DFT results

HfS2:N (space group P-3m1) with N substituting 2.08% of S, [N_S] = 6.2×10²⁰ cm⁻³, neutral dopants periodically arranged in the layered bulk, cell fixed to the undoped r2SCAN+rVV10 one, spin-orbit interaction omitted by TASK on r²SCAN+rVV10 geometries (remark: the same calculation in HSE06 missed its lab check) -> optical effective mass of holes m*_opt 0.979 mₑ, bare plasma energy 0.935 eV
BAs (F-43m) with Be on 1.56% of the B sites (5.7×10²⁰ cm⁻³), periodic array of neutral dopants, at the undoped r2SCAN lattice, no spin-orbit coupling by LAK on r²SCAN geometries (remark: the same calculation in HSE06 missed its lab check) -> optical effective mass of holes m*_opt 0.347 mₑ, bare plasma energy 1.51 eV
2H-MoSe2 (P63/mmc) with a substitutional Sb_Se density of 6.7×10²⁰ cm⁻³ (2.08% of the Se sublattice), neutral dopants periodically arranged in the layered bulk, cell fixed to the undoped r2SCAN+rVV10 one, spin-orbit interaction omitted by TASK on r²SCAN+rVV10 geometries (remark: the same calculation in HSE06 missed its lab check; the sampled k-points may miss some valleys) -> optical effective mass of holes m*_opt 1.07 mₑ, bare plasma energy 0.931 eV
GaP (F-43m) with Cd on 6.25% of the Ga sites (1.5×10²¹ cm⁻³), periodic array of neutral dopants, at the undoped r2SCAN lattice, no spin-orbit coupling by HSE06 on r²SCAN geometries (remark: this method missed its lab check) -> optical effective mass of holes m*_opt 0.493 mₑ, bare plasma energy 2.08 eV